Simulation summary

compound, space group, case, functional, work function Φ [eV]
Sc2CuSi3, "Fmmm, no. 69", (102)-oriented surface, r2SCAN, 4.26
Sr4CoO6, "R-3c, no. 167", "(10-11)-oriented surface, NM calculation", r2SCAN+rVV10, 4.82
D8m Cr5Si3, -, "(112)-oriented surface, NM calculation", PBEsol, 4.43
Sc5Ge4, "Pnma, no. 62", (101)-oriented surface, r2SCAN, 4.14
MoNiP2, "P6_3/mmc, no. 194", "(10-14)-oriented surface, NM calculation", r2SCAN, 4.96
Sc2Ni2Si, "Immm, no. 71", "(001)-oriented surface, NM calculation", r2SCAN, 2.50
CaIn, "Pm-3m, no. 221", (211)-oriented surface, r2SCAN, 3.29
Y5SnTe5, "C2/m, no. 12", (001)-oriented surface, r2SCAN+rVV10, 4.11
Hf4SiC2, "Cmcm, no. 63", (023)-oriented surface, r2SCAN+rVV10, 3.72
YNbN2, "P6_3/mmc, no. 194", (10-10)-oriented surface, r2SCAN, 2.86
TaNi3, Pmmn, "(100) surface, no spin", r2SCAN, 4.89
Ba3Au4Sb4, "C2/m, no. 12", (40-1)-oriented surface, r2SCAN+rVV10, 3.14